We ran RPA@r²SCAN on ordered P2Se0.25S0.75 in Cm, #8 and found that its mixing enthalpy with respect to P21/m P2Se and P21/m P2S is 0.767 meV/atom.